With r2SCAN, we obtain for Sr3Fe2RhO9 (P4/mmm) a Curie temperature of 403 K, a spin wave stiffness of 100 meV Å² and an exchange stiffness of 2.2 pJ/m.
With r2SCAN, we obtain for triple perovskite NaBa$_3$Os$_2$O$_9$ a Curie temperature of 33 K, a mean field temperature of 59 K, a Curie Weiss temperature of 59 K, a spin wave stiffness of 94 meV Å² and an exchange stiffness of 0.52 pJ/m.
With r2SCAN, we obtain for Hf$_6$CrSb$_2$ (P-62m) a Curie temperature of 125 K, a mean field temperature of 367 K, a Curie Weiss temperature of 367 K and a magnon bandwidth of 178 meV.
With r2SCAN, we obtain for KAg$_2$MoCl$_8$ (P-1) a Curie temperature of 84 K, a mean field temperature of 106 K, a Curie Weiss temperature of 106 K, a magnon bandwidth of 88 meV, a spin wave stiffness of 556 meV Å² and an exchange stiffness of 0.76 pJ/m.
Calculations on Y$_2$Al (P6$_3$/mmc) with r2SCAN yield a Curie temperature of 63 K, a mean field temperature of 130 K, a Curie Weiss temperature of 130 K and a magnon bandwidth of 216 meV.
Calculations on Sc$_6$GaSb$_2$ (P-62m) with r2SCAN yield a Curie temperature of 536 K, a spin wave stiffness of 514 meV Å² and an exchange stiffness of 5.9 pJ/m.
Calculations on TiV$_4$Mn$_5$ (P4/mmm) with r2SCAN (remark: may be wrong, to judge by measurements) yield a Curie temperature of 2470 K, a mean field temperature of 3630 K, a Curie Weiss temperature of -6840 K, a magnon bandwidth of 1030 meV, a spin wave stiffness of 9870 meV Å² and an exchange stiffness of 46 pJ/m.
Calculations on RbEu$_2$I$_5$ (P2$_1$/c) with r²SCAN+U yield a Curie temperature of 1.6 K, a mean field temperature of 2.9 K, a Curie Weiss temperature of 2.9 K, a magnon bandwidth of 0.38 meV, a spin wave stiffness of 0.48 meV Å² and an exchange stiffness of 0.01 pJ/m.
With r2SCAN, we obtain for LaNiIrGe$_2$ (I-4m2) a Curie temperature of 142 K, a spin wave stiffness of 649 meV Å² and an exchange stiffness of 2.4 pJ/m.
Calculations on Ni2MnSnO6 (R3) with r2SCAN yield a Curie temperature of 111 K, a mean field temperature of 175 K, a Curie Weiss temperature of -166 K and a magnon bandwidth of 61 meV.
With r2SCAN, we obtain for Ca2PdRuO6 (C2/m) a Curie temperature of 125 K and a Curie Weiss temperature of -38 K.
When CoFeCrO4 (spinel, Fd-3m) is measured, the Curie temperature is 430 K. With r2SCAN, we obtain for CoFeCrO$_4$ (Imma) a Curie temperature of 477 K, a mean field temperature of 616 K, a Curie Weiss temperature of -626 K, a magnon bandwidth of 99 meV, a spin wave stiffness of 1740 meV Å² and an exchange stiffness of 9.5 pJ/m.
Calculations on orthorhombic CrO4Ru (Cmmm) with r2SCAN yield a Curie temperature of 447 K, a mean field temperature of 583 K, a Curie Weiss temperature of -310 K and a magnon bandwidth of 188 meV.
With r²SCAN+U, we obtain for EuYAgTe$_3$ (Cmcm) a Curie temperature of 2.5 K, a mean field temperature of 3.5 K, a Curie Weiss temperature of 3.5 K and a magnon bandwidth of 0.40 meV.
Calculations on EuZnGeS$_4$ (Fddd) with r²SCAN+U yield a Curie temperature of 3.0 K and a Curie Weiss temperature of -3.5 K.
Calculations on EuHPO$_4$ (P2$_1$/c) with r²SCAN+U yield a Curie temperature of 3.4 K, a mean field temperature of 11 K, a Curie Weiss temperature of 11 K, a magnon bandwidth of 1.5 meV, a spin wave stiffness of 0.80 meV Å² and an exchange stiffness of 0.03 pJ/m.